Simulation summary

LAK on r2SCAN geometries predicts that a Zn atom (bonded to 3 O and 1 H; to 4 O without the defect; 1.88 Å from the defect) at an O vacancy holding one H (charge -1; as H on metal; the missing O was bonded to 1 In, 1 Ga and 1 Zn; nearest metals Ga at 1.8 Å, Zn at 2.1 Å, In at 2.7 Å, In at 3.0 Å and Zn at 3.0 Å) in amorphous In-Ga-Zn oxide (In:Ga:Zn = 5:1:6) (remark: such values missed their lab check; a learned potential made the glass; it may ionize in a larger cell; metals trap two of the electrons, and in HSE06 such forms are almost never as stable as charge +1; includes a lasting rearrangement of the glass) has a quadrupole coupling C_Q of ⁶⁷Zn of 25.2 MHz.
r²SCAN gives an O vacancy near the interface of amorphous Al2O3 on ZnO(11-20) (2.3 Å into the ZnO from interface 1, total charge +1, reaction: H in the O vacancy → the vacancy + H on a nearby anion) (remark: one path at one site in one model; not checked against measurements) a forward barrier of 1.51 eV.
transition-state theory on rev-vdW-DF2//r2SCAN+rVV10 gives the reaction O-H* + MoCl5 → O-MoCl4* + HCl at a full inhibitor layer of (dimethylamino)trimethylsilane (bound by SiMe3(NMe2) + H* → SiC3H9* + C2H7N; 2.5 per nm²), less one molecule per cell, on amorphous HfO2 film surface with an areal OH density of 6.7/nm² (1.19 nm² slab cell, gas phase at 10 Pa) (remark: not checked against measurements; from a constrained structure, not a true saddle; one patch of a glass that a learned potential made; the true top may be higher; with estimated vibrations) a Arrhenius activation energy of the reaction from the adsorbed state (400 °C) of 1.80 eV, a log10 of the rate constant of the reaction from the adsorbed state in s⁻¹ (400 °C) of -0.3 and a log10 of the reaction probability per collision (400 °C) of -6.2.
r²SCAN gives H_i in a-In-Ga-Zn-O (In:Ga:Zn = 1:1:4) (avg. over O positions bonded to 3 Zn) (remark: a learned potential made the glass; not checked against measurements) an energy relative to the average O site (charge +1) of -0.40 eV.
ωB97M-V/C-PCM//B3LYP-D4 gives the aqueous cleavage of the Si-O bond of Si(OSiH3)F2-OSiH3 (a cluster model of SiO2) by NH2O⁻ (3 further explicit waters, etchant at 1 mol/L, associative path) (remark: this method missed its lab check) a Gibbs energy of the reactant complex relative to the separated reactants (25 °C) of 19.9 kJ/mol, a Gibbs energy of the first transition state relative to the separated reactants (Si-O forms and H transfer, 25 °C) of 24.0 kJ/mol, a Gibbs energy of the first intermediate relative to the separated reactants (adduct, 25 °C) of -70.5 kJ/mol, a Gibbs energy of the second transition state relative to the separated reactants (Si-O forms, 25 °C) of -16.7 kJ/mol, a Gibbs energy of the second intermediate relative to the separated reactants (adduct, 25 °C) of -43.8 kJ/mol and a Gibbs energy of the third transition state relative to the separated reactants (Si-O breaks, 25 °C) of 5.4 kJ/mol.
PBEsol ΔSCF on r2SCAN+rVV10 geometries gives an N atom (bonded to 3 H, and to Si of the surface) of intact adsorbed NH3 on bare CoSi2(111), ending in a Si-Co-Si trilayer (coverage 0.91 per nm²) (remark: not checked against measurements) a core-level N 1s binding-energy shift (relative to N bonded to 3 H in gaseous NH3, after adding the adsorbate-free surface's work function) of 0.85 eV.
r2SCAN on r2SCAN+rVV10 geometries gives reacted HfCp(NMe2)3 (turned into C11H25HfN3 (with H2 from the slab, on O)) on α-quartz SiO2(0001) with 9.7 geminal silanols per nm² (coverage 0.70 per nm²) (remark: other products may be lower) a shift of the vacuum level by the adsorbate (relative to the adsorbate-free surface) of -1.59 eV.
B2GP-PLYP-D3(BJ)//ωB97X-D3(BJ) gives dissociative electron ionisation of an isolated GeCl3(NH2) molecule into GeCl3⁺, neutral NH2 and 2 outgoing electrons (remark: not checked against measurements) a thermochemical threshold energy at 0 K of 12.01 eV.
transition-state theory on rev-vdW-DF2//r2SCAN+rVV10 gives the reaction Ru(EtCp)(dmpd) → C14H19Ru* + H* (by C-H scission; Ru(EtCp)(dmpd) = (2,4-dimethylpentadienyl)(ethylcyclopentadienyl)ruthenium) at a full inhibitor layer of butanal (bound by butanal → C4H7O* + ½ H2; 3.8 per nm²) on bare Ru(0001) (1.57 nm² cell, gas at 10 Pa) (remark: not checked against measurements; with estimated vibrations) a Arrhenius activation energy of the reaction from the adsorbed state (250 °C) of 1.20 eV, a log10 of the rate constant of the reaction from the adsorbed state in s⁻¹ (250 °C) of 2.5, a log10 of the reverse rate constant in s⁻¹ (250 °C) of 11.6 and a log10 of the reaction probability per collision (250 °C) of -11.7.
scalar-relativistic CCSD(T) gives an isolated pair of neutral He and Ar atoms (lowest electronic state found, spin-unrestricted) (remark: unlike r2SCAN's) a net number of unpaired spins (0.125 Å apart) of 2.
rev-vdW-DF2//r2SCAN+rVV10 predicts that the etch step *La + *OH + HBr(g) → *La-Br + H2O(g) (HBr turning OH into H2O) on hydroxylated hexagonal La2O3(0001), with 10.0 OH per nm² (A = 1.20 nm² per surface cell) (remark: not checked against measurements; a better way to the gas may need less; a higher saddle may lie on the way; a lower path may exist; the saddle covers only a later part of the step; the saddle may be that of another motion; the surface has many forms, and lower ones may exist; the surface is metastable, as it has a lower form) has an overall barrier (largest rise from any state to a later one, desorption included) of 0.89 eV.
r2SCAN+SOC + Boltzmann transport with a constant mean free path predicts that Pd3Te2 in Cmcm (r2SCAN structure, axes a < c < b) (remark: the same calculation in r2SCAN missed its lab check; so anisotropic that a polycrystal's value can lie far from the mean) has an apparent carrier density from the size of the mean Hall coefficient at 295 K of 4.01 ×10²² cm⁻³ and a Hall mobility at 295 K per nm of mean free path of 1.13 cm²/(V s).
rev-vdW-DF2 predicts that the reaction CHCHO* + O* → CHCO* + OH* on the W(110) surface (remark: not checked against measurements) has a reaction energy (each species adsorbed separately) of 0.71 eV.
ωB97X-D3(BJ) predicts that gaseous HfBr(NMe2)3⁺ (doublet, cation of: bromotris(dimethylamido)hafnium) has a Hf-Br distance of 2.492 Å, a shortest Hf-N distance (center to ligand) of 1.983 Å, a longest Hf-N distance (center to ligand) of 2.226 Å, a smallest Br-Hf-N angle of 106 degrees, a largest Br-Hf-N angle of 118 degrees and a smallest N-Hf-N angle of 99 degrees.
B3LYP-D4/C-PCM with no outer waters gives [Ni(C4H3O6)(H2O)3]- in aqueous media (octahedral, triplet, ligand bound by 1 alcohol O and 2 carboxyl O, protonated at alcohol O; ligand, in any protonation state: L-tartrate) a O-H bond length of the most positive H of 0.971 Å, a zero-point energy of 403.0 kJ/mol and a coordination number of Ni of 6.
RPBE//rev-vdW-DF2 predicts that the reaction RuHCl3* + H* → RuCl3* + H2* on Al-terminated RuAl(100) (remark: a stray imaginary mode, so a lower structure may lie near; a lower minimum lies just before the saddle; no saddle was found on the path) has an energy of the proposed path's top above the separately adsorbed reactants of 1.00 eV.
r²SCAN gives an O atom (bonded to 2 In and 2 Zn; to 1 In and 3 Zn without the defect; 3.02 Å from the defect) at interstitial H (charge -1; as H on metal; nearest metals Zn at 1.6 Å, Zn at 1.7 Å, Ga at 3.7 Å, In at 3.8 Å and Zn at 3.9 Å) in amorphous InGaZnO4 with a low mass density of 4.75 g cm⁻³ (remark: such values missed their lab check; a learned potential made the glass; usually not the lowest form at this charge; includes a lasting rearrangement of the glass) a quadrupole coupling C_Q of ¹⁷O of 2.04 MHz and a field-gradient asymmetry η of 0.14.
RPBE//r2SCAN+rVV10 predicts that the etch step (*Ge)GeH3 + H(g) → *Ge• + GeH4(g) (H• breaking the last Ge-Ge back bond; once the site has reacted with 2 H2) on Si0.5Ge0.5(100)-(2×1), with one H on each dimer atom (A = 1.22 nm² per surface cell) (remark: not checked against measurements; its electronic state is in doubt; one random arrangement of the alloy) has a reaction energy (from the separated reactants to the adsorbed products, before desorption) of -1.83 eV and a desorption energy of the gaseous product of -0.18 eV.
HSE06 (partly with r2SCAN force constants) + T-matrix and Boltzmann transport predicts that Y on Si's site in 4H-SiC in P63mc (4H polytype, quasi-cubic (k) Si site, charge -1, no free-carrier scattering, 1e20 defects/cm³, 300 K, relaxation-time approximation) (remark: the same calculation in r2SCAN missed its lab check on dopants that give free carriers; the defect's scattering is probably a little low; from a small supercell, whose images affect the defect strongly) has a phonon frequency (below which 50% of the heat is carried) of 2.6 THz and a phonon mean free path (below which 50% of the heat is carried) of 870 nm.
RPBE predicts that tetragonal MoSi2 in I4/mmm (C11b-type structure, tensile axis [100], uniaxial stress state) (remark: past the first instability in r2SCAN) has a true tensile stress (at 15% tensile strain) of 34.2 GPa, a true tensile stress (at 16.2% tensile strain) of 33.9 GPa and a true tensile stress (at 17.5% tensile strain) of 32.1 GPa.
rev-vdW-DF2//r2SCAN+rVV10 predicts that α-Al2O3(0001) following HCl adsorption on the bare surface to θ = 0.7 nm⁻² (A = 1.37 nm² per surface cell) has a shift of the vacuum level from the unmodified surface (against the potential deep in the slab) of 0.63 eV.
scalar-relativistic MP2 predicts that an isolated pair of neutral Li and Pt atoms (lowest electronic state found, relative to the separate atoms) (remark: not checked against measurements; lacks spin-orbit coupling, which matters here) has an interaction energy (1.3 Å apart) of 4.910 eV, an interaction energy (1.4 Å apart) of 2.310 eV, an interaction energy (1.5 Å apart) of 0.732 eV, an interaction energy (1.6 Å apart) of -0.371 eV and an interaction energy (1.8 Å apart) of -2.156 eV.
r2SCAN+rVV10 predicts that a short-circuited W(110)/Hf0.5Zr0.5O2(001)/W(110) capacitor with a polar Pca2_1 film (sharp-interface monodomain model, 8 cation planes, ordered alloy supercell, W (bcc, Im-3m) strained to the film's in-plane cell, cubic fluorite reference for P) (remark: not checked against measurements) has an out-of-plane zero-field polarization of the structure in the film's middle (counted from cubic fluorite) of 58.6 μC/cm², an electric displacement field in the film's middle of 59.3 μC/cm², an out-of-plane strain in the film's middle (relative to the bulk at the same in-plane lattice) of -0.2 % and a mean out-of-plane polar cation-anion offset in the bulk of 0.29 Å.
RPBE on rescaled r2SCAN geometries gives a free-standing 3.98 nm thick (0001) film of MoP in P-6m2 (25 atomic layers, both faces Mo-terminated, 300 K, current along [11-20]) (remark: not checked against measurements) a ballistic conductance per width of 30.1 G₀/nm, a ballistic conductance per cross-sectional area of 0.584 ×10¹⁵ S/m², a ratio to the bulk's ballistic conductance per area of 0.966 and a ratio to the bulk's conductivity (at the same constant relaxation time) of 0.747.